DFT results

r²SCAN+rVV10 gives InNaO2 (space group R-3m, no. 166) a density of 5.78 g/cm³, an energy above competing phases of -183 meV/atom and a cohesive energy of 4.29 eV/atom.
In the lab, O5Ta2 (phase not stated) shows a density of 8.311 g/cm³. In the lab, O5Ta2 (rhombic) shows a cohesive energy of 7.1745 eV per atom (0 K). r²SCAN predicts that O5Ta2 (space group Pmmn, no. 59) has a density of 7.59 g/cm³, an energy above competing phases of 13 meV/atom and a cohesive energy of 7.34 eV/atom.
r²SCAN+rVV10 predicts that Pr3Re2O10 (space group C2/m) has a density of 8.19 g/cm³ and an energy above competing phases of -22 meV/atom.
r²SCAN predicts that Ga5PdTh (space group P4/mmm, no. 123) has a density of 8.35 g/cm³, an energy above competing phases of 50 meV/atom, a cohesive energy of 3.96 eV/atom and a states at Fermi level of 0.38 per eV per atom.
r²SCAN gives ordered VW0.5Mo0.5 (space group Fm-3m, no. 225) a density of 11.05 g/cm³, an energy above competing phases of 9 meV/atom, a cohesive energy of 5.83 eV/atom and a states at Fermi level of 0.73 per eV per atom.
vdW-DF-cx predicts that AuO2Pb (space group P-1, no. 2) has a density of 10.75 g/cm³ and an energy above competing phases of 63 meV/atom.
r²SCAN gives BiCu3O6 (space group Cmmm) a density of 7.36 g/cm³, an energy above competing phases of 95 meV/atom, a cohesive energy of 3.82 eV/atom and a states at Fermi level of 0.24 per eV per atom.
In the lab, OsSbTe (P21/c) shows a density of 10.96 g/cm³ (arsenopyrite type, 298 K, X-ray density). r²SCAN+rVV10 gives OsSbTe (space group P21/c, no. 14) a density of 10.91 g/cm³, an energy above competing phases of -11 meV/atom and a cohesive energy of 4.71 eV/atom.
As measured, Ba2SnO4 (I4/mmm) has a density of 6.4 g/cm³ (nanostructure, experimental, nanocrystalline powder, hydrostatic in toluene). r²SCAN+rVV10 predicts that Ruddlesden-Popper Ba2SnO4 (space group I4/mmm) has a density of 6.68 g/cm³, an energy above competing phases of -29 meV/atom and a cohesive energy of 5.46 eV/atom.
r²SCAN+rVV10 predicts that ordered Bi2Te0.5S2.5 (space group C2/m, no. 12) has a density of 6.31 g/cm³, an energy above competing phases of 135 meV/atom and a cohesive energy of 3.07 eV/atom.
r²SCAN gives CGa2NaRu2 (space group P4/mmm, no. 123) a density of 6.77 g/cm³, an energy above competing phases of 132 meV/atom, a cohesive energy of 4.58 eV/atom and a states at Fermi level of 0.32 per eV per atom.
r²SCAN gives C12Ga6OV18 (space group P-62m, no. 189) (no spin) a density of 6.23 g/cm³, a cohesive energy of 5.85 eV/atom and a states at Fermi level of 0.568 per eV per atom.